Calculated properties

the gas-phase ion-pair formation e⁻ + SeMe(OtBu) → SeMe⁻ + OtBu⁺ (rearranged) + e⁻ by PBE0-D3(BJ)//ωB97X-D3(BJ) (remark: not checked against measurements) -> thermodynamic energy threshold E<sub>thr</sub> at 0 K 6.46 eV
gas-phase dissociative electron attachment e⁻ + Sb(NEtMe)2(OH) → Sb(NEtMe)(OH)⁻ + NEtMe by B2GP-PLYP-D3(BJ)//ωB97X-D3(BJ) (remark: not checked against measurements) -> thermodynamic energy threshold E<sub>thr</sub> at 0 K 1.38 eV
gas-phase dissociative ionization e⁻ + TeH(NHtBu) → Te(NHtBu)⁺ + H + 2 e⁻ by PBE0-D3(BJ)//ωB97X-D3(BJ) (remark: not checked against measurements; a ground state's spin is unsure) -> thermodynamic energy threshold E<sub>thr</sub> at 0 K 9.91 eV
the gas-phase dissociative ionization e⁻ + SnMe2(CF3) → SnMe2⁺ + CF3 + 2 e⁻ by CCSD(T)//ωB97X-D3(BJ) (remark: not checked against measurements) -> thermodynamic energy threshold E<sub>thr</sub> at 0 K 9.48 eV
gas-phase dissociative ionization e⁻ + Fe(CO)4(NMe3) → Fe(CO)3(NMe3) + CO⁺ + 2 e⁻ by B2GP-PLYP-D3(BJ)//ωB97X-D3(BJ) (remark: not checked against measurements; the double hybrid and the other functionals disagree; spin-contaminated) -> thermodynamic energy threshold E<sub>thr</sub> at 0 K 17.14 eV
gas-phase dissociative electron attachment e⁻ + NbCl4(OiPr) → NbCl3(OiPr)⁻ + Cl by PBE0-D3(BJ)//ωB97X-D3(BJ) (remark: not checked against measurements) -> thermodynamic energy threshold E<sub>thr</sub> at 0 K 1.43 eV
the gas-phase dissociative ionization e⁻ + VCl3(NHtBu) → VCl2(NHtBu) + Cl⁺ + 2 e⁻ by PBE0-D3(BJ)//ωB97X-D3(BJ) (remark: not checked against measurements) -> thermodynamic energy threshold E<sub>thr</sub> at 0 K 16.31 eV
gas-phase dissociative ionization e⁻ + GeH(OMe)3 → GeH(OMe)2⁺ + OCH3 + 2 e⁻ by CCSD(T)//ωB97X-D3(BJ) (remark: not checked against measurements) -> thermodynamic energy threshold E<sub>thr</sub> at 0 K 11.02 eV
the gas-phase dissociative electron attachment e⁻ + PtHMe(cod) → PtMe(cod) + H⁻, cod: 1,5-cyclooctadiene by B2GP-PLYP-D3(BJ)//ωB97X-D3(BJ) (remark: not checked against measurements) -> thermodynamic energy threshold E<sub>thr</sub> at 0 K 2.95 eV
the gas-phase dissociative ionization e⁻ + SbMe2Ph → SbMePh⁺ + CH3 + 2 e⁻ by ωB97M-V//ωB97X-D3(BJ) (remark: not checked against measurements) -> thermodynamic energy threshold E<sub>thr</sub> at 0 K 9.54 eV
gas-phase dissociative electron attachment e⁻ + RhCp(CO)(thf) → RhCp(CO)⁻ + THF, thf: tetrahydrofuran by r2SCAN-D4//ωB97X-D3(BJ) (remark: not checked against measurements) -> thermodynamic energy threshold E<sub>thr</sub> at 0 K -0.58 eV
the gas-phase dissociative ionization e⁻ + BMe2(NC4H8) → BMe(NC4H8) + CH3⁺ + 2 e⁻, ligand: pyrrolidino by PBE0-D3(BJ)//ωB97X-D3(BJ) (remark: not checked against measurements) -> thermodynamic energy threshold E<sub>thr</sub> at 0 K 14.26 eV
gas-phase ion-pair formation e⁻ + TaCl3(OiPr)2 → TaCl2(OiPr)2⁺ + Cl⁻ + e⁻ by PBE0-D3(BJ)//ωB97X-D3(BJ) (remark: not checked against measurements) -> thermodynamic energy threshold E<sub>thr</sub> at 0 K 6.12 eV
electron-impact cracking of PtBr<sub>2</sub>(CO)<sub>2</sub> gas to PtBr(CO)<sub>2</sub>⁺ + Br + 2e⁻ by CCSD(T)//ωB97X-D3(BJ) (remark: not checked against measurements) -> thermodynamic energy threshold E<sub>thr</sub> at 0 K 11.16 eV
loss of the neutral Me-amd ligand on electron-impact ionization of TaCl<sub>4</sub>(Me-amd) vapor, giving TaCl<sub>4</sub>⁺ and 2 e⁻, Me-amd: N,N'-dimethylacetamidinato by PBE0-D3(BJ)//ωB97X-D3(BJ) (remark: not checked against measurements) -> thermodynamic energy threshold E<sub>thr</sub> at 0 K 11.13 eV
gas-phase ion-pair formation e⁻ + SnMe3(NCO) → SnMe2(NCO)⁺ + CH3⁻ + e⁻ by CCSD(T)//ωB97X-D3(BJ) (remark: not checked against measurements) -> thermodynamic energy threshold E<sub>thr</sub> at 0 K 9.93 eV
gas-phase dissociative electron attachment e⁻ + FeCpMe(CO)2 → FeMe(CO)2 + Cp⁻ by B2GP-PLYP-D3(BJ)//ωB97X-D3(BJ) (remark: not checked against measurements; the double hybrid and the other functionals disagree; a ground state's spin is unsure; spin-contaminated) -> thermodynamic energy threshold E<sub>thr</sub> at 0 K 2.91 eV
the gas-phase ion-pair formation e⁻ + TeCl(OSiMe3) → TeCl⁻ + OSiMe3⁺ (rearranged) + e⁻ by PBE0-D3(BJ)//ωB97X-D3(BJ) (remark: not checked against measurements) -> thermodynamic energy threshold E<sub>thr</sub> at 0 K 6.51 eV
the gas-phase dissociative electron attachment e⁻ + TiCl3(dmae) → TiCl3⁻ + dmae, dmae: 2-dimethylaminoethoxo by PBE0-D3(BJ)//ωB97X-D3(BJ) (remark: not checked against measurements) -> thermodynamic energy threshold E<sub>thr</sub> at 0 K 2.14 eV
gas-phase ion-pair formation e⁻ + SbH(tBu)2 → Sb(tBu)2⁺ + H⁻ + e⁻ by r2SCAN-D4//ωB97X-D3(BJ) (remark: not checked against measurements) -> thermodynamic energy threshold E<sub>thr</sub> at 0 K 9.08 eV
gas-phase dissociative electron attachment e⁻ + MnCp(CO)2(NCMe) → MnCp(CO)(NCMe)⁻ (rearranged) + CO, NCMe: acetonitrile by PBE0-D3(BJ)//ωB97X-D3(BJ) (remark: not checked against measurements; the double hybrid and the other functionals disagree; a ground state's spin is unsure) -> thermodynamic energy threshold E<sub>thr</sub> at 0 K 0.47 eV
gas-phase dissociative ionization e⁻ + HfCp(OMe) → HfCp⁺ + OCH3 + 2 e⁻ by CCSD(T)//ωB97X-D3(BJ) (remark: not checked against measurements; a ground state's spin is unsure) -> thermodynamic energy threshold E<sub>thr</sub> at 0 K 11.41 eV
the gas-phase ion-pair formation e⁻ + CoCp(N2) → Co(N2)⁺ + Cp⁻ + e⁻ by CCSD(T)//ωB97X-D3(BJ) (remark: not checked against measurements; some of this molecule's thresholds have a large triples correction) -> thermodynamic energy threshold E<sub>thr</sub> at 0 K 9.00 eV
gas-phase ion-pair formation e⁻ + Hf(NHtBu)(OMe)3 → Hf(NHtBu)(OMe)2⁺ (rearranged) + OCH3⁻ + e⁻ by B2GP-PLYP-D3(BJ)//ωB97X-D3(BJ) (remark: not checked against measurements) -> thermodynamic energy threshold E<sub>thr</sub> at 0 K 9.17 eV